Calculated properties

## Mn1 O8 Pt1 S2 [C2/m]
HSEsol results
remark: doubtful
hole mass (harmonic mean over directions): 2.330 m_e

## Ge1 Se1 Sn1 Te1 [P3m1], Cl replacing Se (site 2 of 3), 1 out of 9
DFT (PBEsol) results
calculated gap between filled and empty levels: 0.000 eV

## Se4 Ti5 [I4/m], (0 0 1) face, 5.1 Å slab
HSEsol results
remark: doubtful: it includes the strain energy of another functional's geometry
surface energy: 1.33 J/m2

## Cu1 Mg2 Ni1 [Fm-3m], (1 1 0) face, 4.3 Å slab
hybrid DFT (HSE06) results
calculated band gap: 0.00 eV

## CaAuAs [P-6m2], (11-20) surface, 6.5 Å film
hybrid DFT (HSE06) results
remark: doubtful: it includes the strain energy of another functional's geometry
surface energy: 0.80 J/m2

## SrHF (strontium hydride fluoride) [P4/nmm], O replacing F, 1 out of 8
B3LYP results
calculated widest gap near the Fermi level: 3.434 eV
calculated gap between filled and empty levels: 0.738 eV
net spin moment of the cell: 1 μB
largest spin moment on one atom: 0.408 μB

## Ga1 K1 Se2 [C2/c]
hybrid DFT (HSE06) results
lattice constant a: 8.593 Å
lattice constant b: 10.82 Å
lattice constant c: 6.315 Å
density: 3.544 g/cm³
mean distance to the nearest neighbour: 2.656 Å
β of the conventional cell: 121.7 °

## Hf1 Mo2 N4 Ti1 [C2/m], (0 1 0) face, 5.8 Å slab
DFT (r2SCAN) results
surface energy: 2.10 J/m2